With GFN1-xTB (tight binding), we obtain for TiS3 [P21/m, #11] (under biaxial strain of -0.75% in the (001) plane) an electron effective mass m* of 0.49 m_e.

With DFT (PBEsol), we obtain for a sheet of SnO (+4% uniaxial strain in its plane, at right angles to a shortest lattice vector, other dimensions held) an electron effective mass m* of 0.44 m_e.

Calculations on wurtzite CdTe [P63mc, #186] with rVV10 yield an electron effective mass m* of 0.04 m_e. Experimentally, CdTe (zincblende, F-43m) has an electron mass of 0.11 m_e (300 K).

With MS2, we obtain for Pb2SnI6 [P3m1] (+4.5% biaxial strain in the (0001) plane, other dimensions held) an electron effective mass m* of 0.46 m_e.

Calculations on SnZnO2 [P21/m, #11] with DFT-LDA yield an electron effective mass m* of 0.40 m_e.

With WC, we obtain for hexagonal Na3Sb [P63/mmc, #194] (under biaxial strain of +1.5% in the (0001) plane, other dimensions fixed) an electron effective mass m* of 0.06 m_e.

With r2SCAN meta-GGA, we obtain for GaAlO3 [R32] an electron effective mass m* of 0.34 m_e.

Calculations on Li2TaNbO6 [R-3, #148] with DFT (PBE) yield an electron effective mass m* of 0.63 m_e.

With DFT-LDA, we obtain for LiAsO3 [R-3c] an electron effective mass m* of 0.38 m_e.

With PBE+D3(BJ), we obtain for BiSbSTe2 [R3m, #160] (under biaxial strain of +1% in the (0001) plane) an electron effective mass m* of 0.20 m_e.

Calculations on GeSi2N4 [Cc, #9] ([010] axis strained uniaxially by +1%) with DFT-LDA yield an electron effective mass m* of 0.57 m_e.

With DFT (PBEsol), we obtain for Ga2BP3 [Imm2, #44] (external pressure of 10 GPa) an electron effective mass m* of 0.32 m_e.

With DFT (PBE), we obtain for Ba3TiO5 [I4/mcm, #140] (external pressure of 16 GPa) (remark: doubtful) an electron effective mass m* of 1.25 m_e.

Calculations on Ga3AlB2N6 [Cm, #8] with r²SCAN+D3(BJ) yield an electron effective mass m* of 0.37 m_e.

Calculations on CdZnSeTe [Pm, #6] (under biaxial strain of +2% in the (001) plane) with PBEsol+D3 yield an electron effective mass m* of 0.06 m_e.

Calculations on o-HfO2 [Pca21, #29] (under biaxial strain of +2% in the (001) plane) with DFT (PBE) (remark: doubtful: the result may have an error that comes from the set-up or the analysis) yield an electron effective mass m* of 1.94 m_e.

Calculations on Ga4AlP5 [R3m, #160] (under biaxial strain of -2.25% in the (0001) plane) with DFT-LDA yield an electron effective mass m* of 0.35 m_e.

With DFT (PBE), we obtain for Pb2HfZrO6 [P4/mmm] (on the lattice of Pb2HfTiO6) an electron effective mass m* of 0.26 m_e.

With r2SCAN meta-GGA, we obtain for sphalerite (ZnS) (remark: doubtful) an electron effective mass m* of 0.20 m_e. In the lab, it shows an electron mass of 0.3 m_e (zincblende, 298 K).

Calculations on Mg2GeTiO6 [Cc] with DFT-LDA yield an electron effective mass m* of 0.52 m_e.

With GLLB-SC, we obtain for Zn2STe [P-4m2, #115] (under biaxial strain of -1.5% in the (110) plane) an electron effective mass m* of 0.15 m_e.

With GFN1-xTB (tight binding), we obtain for WMoS3Se [P3m1] (+2% biaxial strain in the (0001) plane) an electron effective mass m* of 0.89 m_e.

With r2SCAN meta-GGA, we obtain for Ca2TiPbO6 [P4/mmm] an electron effective mass m* of 0.24 m_e.

Calculations on alpha-GeSe [Pnma] with rev-vdW-DF2 yield an electron effective mass m* of 0.23 m_e.